First-principles data

EAM (force field) run on intermetallic Co12NiPd3 [No. 187] finished: C44 = 52.86 GPa, maximum phonon frequency at Γ (simulation cell) = 303.8 1/cm, mixing enthalpy with respect to P-6m2 Co3Ni and P-6m2 Co3Pd = 3.770 meV atom⁻¹, Poisson's ratio νH in the Hill approximation = 0.355, polycrystalline longitudinal sound velocity = 5.184 km/s, S-wave velocity of the polycrystalline material = 2.456 km/s
PET-OMat-S (machine-learned potential) run on Al2Ga4P3Sb2As [No. 146] finished: C44 = 30.09 GPa, maximum phonon frequency at Γ (simulation cell) = 369.6 1/cm, Poisson's ratio νH in the Hill approximation = 0.251, Vickers hardness HV from an empirical formula = 5.472 GPa, polycrystalline longitudinal sound velocity = 5.052 km/s, S-wave velocity of the polycrystalline material = 2.913 km/s
MACE-MPA-0 (machine-learned potential) run on intermetallic Ir2CoAl [No. 156] finished: C44 = 87.20 GPa, Poisson's ratio νH in the Hill approximation = 0.305, polycrystalline longitudinal sound velocity = 4.924 km/s, S-wave velocity of the polycrystalline material = 2.610 km/s, θD^el = 364.4 K
PET-OMat-S (machine-learned potential) run on wulfenite (lead(II) molybdate) finished: C44 = 22.66 GPa, Poisson's ratio νH in the Hill approximation = 0.345, polycrystalline longitudinal sound velocity = 3.840 km/s, S-wave velocity of the polycrystalline material = 1.868 km/s, θD^el = 250.5 K [lab value: C44 = 26.7 GPa (single crystal), Poisson's ratio = 0.35, longitudinal speed of sound = 3.63 km/s, transverse speed of sound = 1.876 km/s (298 K, Hill average from single-crystal elastic constants, ultrasonic pulse), Debye temperature = 190 K (from elastic constants)]
MACE-MPA-0 (machine-learned potential) run on MnFe2GeN [No. 140] (remark: not the ground state) finished: C44 = 33.57 GPa, Poisson's ratio νH in the Hill approximation = 0.309, polycrystalline longitudinal sound velocity = 4.885 km/s, S-wave velocity of the polycrystalline material = 2.570 km/s, θD^el = 388.1 K
PET-OMat-S (machine-learned potential) run on CaLa2Zn3 [P4/mmm] finished: C44 = 27.06 GPa, Poisson's ratio νH in the Hill approximation = 0.266, polycrystalline longitudinal sound velocity = 3.551 km/s, S-wave velocity of the polycrystalline material = 2.005 km/s, θD^el = 223.4 K
SevenNet-0 (machine-learned potential) run on intermetallic Sc5RuAl4 [No. 123] finished: C44 = 35.11 GPa, Poisson's ratio νH in the Hill approximation = 0.382, polycrystalline longitudinal sound velocity = 5.454 km/s, S-wave velocity of the polycrystalline material = 2.385 km/s, θD^el = 301.2 K
MACE-MPA-0 (machine-learned potential) run on intermetallic La3Ag2 [No. 69] finished: C44 = 20.69 GPa, Poisson's ratio νH in the Hill approximation = 0.300, polycrystalline longitudinal sound velocity = 2.877 km/s, S-wave velocity of the polycrystalline material = 1.538 km/s, θD^el = 165.2 K
PET-MAD-S 1.6 (machine-learned potential) run on Mg2Zn3Se5 [I-4m2] finished: C44 = 31.89 GPa, Poisson's ratio νH in the Hill approximation = 0.311, polycrystalline longitudinal sound velocity = 4.442 km/s, S-wave velocity of the polycrystalline material = 2.326 km/s, θD^el = 268.2 K
PBEsol run on BaZnO2 (barium zincate) [No. 152] finished: C44 = 39.94 GPa, Poisson's ratio νH in the Hill approximation = 0.336, polycrystalline longitudinal sound velocity = 4.848 km/s, S-wave velocity of the polycrystalline material = 2.413 km/s, θD^el = 316.9 K
PET-MAD-S 1.6 (machine-learned potential) run on 2H-SiGe finished: C44 = 40.01 GPa, Poisson's ratio νH in the Hill approximation = 0.247, polycrystalline longitudinal sound velocity = 6.102 km/s, S-wave velocity of the polycrystalline material = 3.539 km/s, θD^el = 421.1 K
PET-OMat-S (machine-learned potential) run on intermetallic NiAuIn2 [No. 164] finished: C44 = 31.87 GPa, Poisson's ratio νH in the Hill approximation = 0.354, polycrystalline longitudinal sound velocity = 3.334 km/s, S-wave velocity of the polycrystalline material = 1.587 km/s, θD^el = 194.4 K
PBEsol run on ZrMoN2 (zirconium molybdenum nitride) [No. 157] finished: C44 = 165.8 GPa, Poisson's ratio νH in the Hill approximation = 0.267, polycrystalline longitudinal sound velocity = 7.939 km/s, S-wave velocity of the polycrystalline material = 4.476 km/s, θD^el = 657.4 K
PET-MAD-S 1.6 (machine-learned potential) run on V2CSn MAX phase finished: C44 = 89.94 GPa, Poisson's ratio νH in the Hill approximation = 0.269, polycrystalline longitudinal sound velocity = 5.974 km/s, S-wave velocity of the polycrystalline material = 3.361 km/s, θD^el = 468.4 K
SevenNet-l3i5+D3(BJ) (machine-learned potential) run on LaY2AlO6 (lanthanum yttrium aluminum oxide) [No. 146] finished: C44 = 52.08 GPa, maximum phonon frequency at Γ (simulation cell) = 665.9 1/cm, Poisson's ratio νH in the Hill approximation = 0.312, polycrystalline longitudinal sound velocity = 6.413 km/s, S-wave velocity of the polycrystalline material = 3.351 km/s, θD^el = 476.8 K
PET-OMat-S (machine-learned potential) run on ScPd7As2 (scandium palladium arsenide) [No. 139] finished: C44 = 54.27 GPa, Poisson's ratio νH in the Hill approximation = 0.358, polycrystalline longitudinal sound velocity = 4.537 km/s, S-wave velocity of the polycrystalline material = 2.134 km/s, θD^el = 279.6 K